Hf$_{3}$Ir$_{3}$Co$_{3}$Al$_{2}$In (Imm2, no. 44) | r2SCAN meta-GGA | average nearest-neighbor distance around In (CN = 8) 2.769 Å